First-principles data

CsCl-type iron monosilicide, platinum-on-iron substitution, 1 in 16 by PBEsol => mean density of states in a window of roughly ±0.4 eV centred on E_F 0.692 states/eV per atom, spin polarization ratio near the Fermi energy 15.28 %, net spin magnetization integrated over the cell 1.509 μB, maximum site-projected spin moment 0.161 μB
monoclinic HfTiMoSi6 (P2), tantalum-on-titanium substitution, 1 in 4 by SevenNet-l3i5 (machine-learned potential) => substitution energy 0.33 eV
cubic Ti2RuRh (Fm-3m), neutral titanium monovacancy, 32-atom cell by PBEsol+DMFT => largest persistent d-electron local moment in the paramagnet 0.111 μB, highest instantaneous on-site magnetic moment of the d electrons 1.567 μB
hexagonal yttrium oxide (P-3m1), niobium-on-yttrium substitution, 1 in 18 by r2SCAN+rVV10 => computed maximum gap around the Fermi energy 3.054 eV, computed energy separation between the highest filled and lowest empty states 1.302 eV [lab value: undoped Y2O3 (Ia-3): band gap 5.6 eV (approximate value)]
tetragonal BaCuSeF(100) (P4/nmm), 6.2 Å film by LDA (remark: doubtful: it includes the strain energy of another functional's geometry) => specific surface energy 0.73 J/m2
Cs2InCrI2Cl4 (I4/mmm) by LDA => magnetization M 0.30 μB/atom
cubic AuNiSb(110) (F-43m), 6.4 Å film by MS-B86bl (remark: doubtful: it includes the strain energy of another functional's geometry) => specific surface energy 0.91 J/m2
tetragonal MnPd4(001) (I4/m), 7.8 Å film by LDA (remark: not the ground state) => mean density of states in a window of roughly ±0.2 eV centred on E_F 1.122 states/eV per atom, spin polarization ratio near the Fermi energy 24.35 %, maximum site-projected spin moment 3.952 μB
hexagonal MgYAg (P-62m) by LAK => computed E_g 0.00 eV
Sc2CoSi2 (C2/m), (010) surface, 5.9 Å film by MACE-MPA-0 (machine-learned potential) => specific surface energy 1.87 J/m2
trigonal HfZr4MoN6 (P3m1), tantalum-on-zirconium substitution (site 1 of 4), 1 in 16 by HSE06 => mean density of states in a window of roughly ±0.4 eV centred on E_F 0.243 states/eV per atom
Ag4Zn5, thin (100)-oriented layer, about 8 Å thick ({110} on the underlying cubic axes), with Au for the outermost Ag by optPBE-vdW => vacuum work function 4.47 eV
6R-tantalum disulfide (R3m), chromium-on-tantalum substitution (site 1 of 2), 1 in 8 by TM => mean density of states in a window of roughly ±0.4 eV centred on E_F 0.459 states/eV per atom, spin polarization ratio near the Fermi energy -5.46 %, net spin magnetization integrated over the cell 3.002 μB, maximum site-projected spin moment 2.578 μB
La6In2N (Fm-3m) by PBEsol => isotropic Poisson ratio (VRH) 0.235, polycrystalline longitudinal elastic wave velocity v_l 3.363 km/s, S-wave velocity of the polycrystalline material 1.978 km/s, Debye temperature derived from elastic moduli 213.6 K
GaAl5Sb6 (R3), Sn substituting for Ga, 1 in 4 by HSE06 => computed maximum gap around the Fermi energy 1.071 eV, computed energy separation between the highest filled and lowest empty states 0.000 eV
Al3InSe10 (P1) by HSE06+D3 => atomic volume 26.6 Å³ per atom